LuSbO3 [R3m] by HSE06+BSE (remark: doubtful) → binding energy of the first direct exciton 0.646 eV, lowest optically allowed excitonic transition energy 4.324 eV, index of refraction n at a wavelength of 589 nm accounting for electron-hole attraction 2.069
C4H10 [P21/c] by HSE06+BSE → binding energy of the first direct exciton 1.909 eV, lowest optically allowed excitonic transition energy 7.231 eV, index of refraction n at a wavelength of 589 nm accounting for electron-hole attraction 1.637
monoclinic Mo3WO12 [Cm, monoclinic], +3% biaxial strain in the (001) plane by G0W0+BSE → binding energy of the first direct exciton 0.877 eV, index of refraction n at a wavelength of 589 nm accounting for electron-hole attraction 2.314
trigonal Hf2CN4 [P-3m1, trigonal], +2% biaxial strain in the (0001) plane by HSE06+BSE → binding energy of the first direct exciton 0.348 eV, index of refraction n at a wavelength of 589 nm accounting for electron-hole attraction 2.544
SrGeV2O8 [P-3] by HSE06+BSE → binding energy of the first direct exciton 1.867 eV, lowest optically allowed excitonic transition energy 3.532 eV, index of refraction n at a wavelength of 589 nm accounting for electron-hole attraction 2.003
ZrMo2O8 [P-3m1], at 3 GPa by HSE06+BSE → binding energy of the first direct exciton 0.939 eV, lowest optically allowed excitonic transition energy 3.685 eV, index of refraction n at a wavelength of 589 nm accounting for electron-hole attraction 2.322
triclinic C2ClNO [P-1, triclinic] by HSE06+BSE → binding energy of the first direct exciton 4.127 eV, lowest optically allowed excitonic transition energy 3.390 eV
monoclinic AlNbO4 [C2/m, monoclinic] by HSE06+BSE → binding energy of the first direct exciton 1.104 eV, lowest optically allowed excitonic transition energy 4.533 eV, index of refraction n at a wavelength of 589 nm accounting for electron-hole attraction 2.074
monoclinic SbNS2F6 [C2/m, monoclinic], at 4 GPa by HSE06+BSE → binding energy of the first direct exciton 3.130 eV
rhombohedral LiYTi2O6 [R3, rhombohedral], on the lattice of LiScTi2O6 by HSE06+BSE → binding energy of the first direct exciton 0.651 eV, lowest optically allowed excitonic transition energy 4.370 eV, index of refraction n at a wavelength of 589 nm accounting for electron-hole attraction 2.402
SrO2 [Pnma], +1.6% biaxial strain in the (001) plane, other dimensions held by HSE06+BSE → binding energy of the first direct exciton 2.582 eV
triclinic C8H14O6Te2 [P-1, triclinic] by HSE06+BSE → binding energy of the first direct exciton 1.513 eV, lowest optically allowed excitonic transition energy 3.676 eV, index of refraction n at a wavelength of 589 nm accounting for electron-hole attraction 1.905
Li2O [Pnma] by HSE06+BSE → binding energy of the first direct exciton 0.943 eV, lowest optically allowed excitonic transition energy 6.600 eV, index of refraction n at a wavelength of 589 nm accounting for electron-hole attraction 1.803; vs experiment: Li2O (cubic, Fm-3m): refractive index 1.644 (at 589 nm, 298 K)
rhombohedral Mg2YAsO6 [R3, rhombohedral], R3 order with 100% unlike pairs by HSE06+BSE → binding energy of the first direct exciton 1.161 eV, lowest optically allowed excitonic transition energy 5.390 eV, index of refraction n at a wavelength of 589 nm accounting for electron-hole attraction 1.924
tetragonal CaTiO3 [I4/mcm, tetragonal], +0.8% uniaxial strain along [100] by G0W0+BSE → binding energy of the first direct exciton 0.488 eV, index of refraction n at a wavelength of 589 nm accounting for electron-hole attraction 2.439; vs experiment: unstrained CaTiO3 (orthorhombic, Pnma): refractive index 2.33 (at 589 nm)
RbLiGeF6 [P312] by HSE06+BSE → binding energy of the first direct exciton 3.211 eV, lowest optically allowed excitonic transition energy 6.391 eV, lowest photon energy hν with α ≥ 10 μm⁻¹ 6.195 eV, reflectance at 589 nm 3.282 %, refractive index at 589 nm 1.442